Calculated properties

VCo₃(111) surface in Pm3̄m, no. 221, film thickness 6.0 Å / PET-OMat-S (machine-learned potential) / surface energy 2.5 J/m2
Sc₂SbBi in P6₃/mmc, no. 194, Y_Sc, 1 out of 16 / r2SCAN meta-GGA (remark: doubtful) / density of states within about 0.4 eV of the Fermi level 0.203 states/eV per atom
Ga₂PSb in C2/m, no. 12 / DFT (PBEsol) / lattice constant a 6.340 Å / lattice constant b 3.679 Å / lattice constant c 7.107 Å / density 6.159 g/cm³ / mean distance to the nearest neighbour 2.618 Å / β of the conventional cell 108.1 °
NbCo2 in Fd-3m, Sc substituting for Nb, 1 in 8 / r2SCAN meta-GGA (remark: doubtful) / net spin moment of the cell 24.85 μB / largest spin moment on one atom 1.642 μB
Co₅Pt₄, (110)-oriented slab, thickness ≈ 11 Å, indexed as {100} in the underlying cubic cell / HSE06 hybrid DFT / net magnetic moment 1.4 μB/atom
La2Pt2Au in P4/mbm / DFT (PBEsol) / elastic constant C44 35.34 GPa / Poisson's ratio (Hill average) 0.377 / longitudinal speed of sound in a polycrystal 3.287 km/s / transverse speed of sound in a polycrystal 1.459 km/s / elastic Debye temperature 172.4 K
CaMgTe₂Mo₂O₁₂ in P4̄, no. 81 / rev-vdW-DF2 / mean electron effective mass 1.63 m_e
ZrTi₃Ge₃Si₅ in P2, no. 3, Ga_Ge (next to 2 Ge, 7 Si, 3 Ti and 2 Zr), 1 out of 9 / PET-OMAD-S (machine-learned potential) / substitution energy 0.3 eV